Computed values

According to r2SCAN+U, MnBi₃O₆ (#36) has a ⟨V_Bader⟩(Bi) of 18.7 Å3, a ⟨V_Bader⟩(Mn) of 9.3 Å3 and a ⟨V_Bader⟩(O) of 14.0 Å3. According to r2SCAN+rVV10, BiZnK (#194) has an average partial charge on potassium by Bader partitioning of 0.77 e, an average partial charge on zinc by Bader partitioning of 0.11 e and an average partial charge on bismuth by Bader partitioning of -0.88 e. According to r2SCAN, Li2TaNbS4 (P-6m2) has an average partial charge on lithium by Bader partitioning of 0.89 e, an average partial charge on tantalum by Bader partitioning of 1.61 e, an average partial charge on niobium by Bader partitioning of 1.51 e and an average partial charge on sulfur by Bader partitioning of -1.23 e. According to r2SCAN+rVV10, Bi₂AuBa₆I₃ (#12) has a bismuth electric field gradient (Vzz) of 9.56 ×10²¹ V/m², a Bi-site field-gradient asymmetry parameter of 0.03, an abs(CQ) for Bi of 97.5 MHz and a highest pure quadrupole resonance frequency of bismuth of 16.2 MHz.